Calculated properties

When a free-standing Hf<sub>0.5</sub>Zr<sub>0.5</sub>O<sub>2</sub> slab (parent phase: polar orthorhombic Pca21, orientation: (111), cation layers: 8) (c-axis polarization, alternating hafnium and zirconium planes, uptake of 4 H<sub>2</sub>O per face, negative face gaining 1 H⁺ from the positive face, both per 45 Å² cell) is calculated with r²SCAN+rVV10 (remark: not checked against measurements), the surface stress f along the 7.14 Å cell axis (f > 0 for tension) is 1.33 N/m, the tension-positive surface stress at right angles to the cell's 7.14 Å side is 0.82 N/m and the shear surface stress abs(f<sub>12</sub>) (axis 1 along the 7.14 Å lattice vector) is 0.07 N/m.